compound; space group; case; theory; IP [eV]; experiment
defect stannite zinc thiogallate; -; (101)-oriented surface, 4.7 Å thick; HSE06@PBE; 7.10; -
Hg2SeTe; P3m1; (11-20) surface, 6.6 Å film; r2SCAN; 5.44; -
Cd2FeCoBr8; -; atomically thin sheet; LDA; 5.83; -
calcium carbide-II; C2/c, monoclinic; (010)-oriented surface, 8.2 Å thick; PBE; 5.28; -
SrMgSeTe; R3m, rhombohedral; (11-20)-oriented surface, 6.5 Å thick; PBE; 4.30; -
wurtzite indium nitride; P63mc, hexagonal; (11-20)-oriented surface, 3.6 Å thick; PBE; 5.43; -
low cristobalite (silica); -; (001)-oriented surface, 8.9 Å thick; PBE; 8.10; SiO2 (amorphous): ionisation energy 9.4 eV
BN; Fmm2; sheet, 4 layers; LDA; 5.95; -
θ-alumina; C2/m, monoclinic; (100)-oriented surface, 5.8 Å thick; HSE06+D3(BJ); 8.26; -
Y3Sc2InN6; -; thin (010)-oriented layer, thickness ≈ 7 Å, indexed as {110} in the underlying tetragonal cell; PBE; 3.29; -
ScInO3; R-3; (0001) surface, 4.8 Å film; PBE; 5.37; -
Bi2Te3; R-3m; sheet, 1 layer; vdW-DF-cx; 5.47; Bi2Te3 (R-3m): ionisation energy 5.3 eV (photoemission threshold)